Simulation summary

compound & symmetry & case & method & remark & result \\
\hline
BaSrPd4As4 & C2/m & Si substituting for As (site 1 of 2), 1 in 12 & PBE & - & near-Fermi-level density of states (DOS, window half-width ≈ 0.4 eV) 0.466 states/eV per atom \\
Mn$_3$IrN & Pm$\bar{3}$m, cubic & - & LDA & doubtful & near-Fermi-level density of states (DOS, window half-width ≈ 0.4 eV) 1.255 states/eV per atom \\
FeCoNi & I4mm, tetragonal & - & revPBE & - & near-Fermi-level density of states (DOS, window half-width ≈ 0.4 eV) 1.016 states/eV per atom; spin polarisation of the electronic states near the Fermi level -59.71 %; largest on-site spin moment 2.552 μ_B \\
MgAgN & Pnma, orthorhombic & - & RPBE & - & near-Fermi-level density of states (DOS, window half-width ≈ 0.4 eV) 0.155 states/eV per atom \\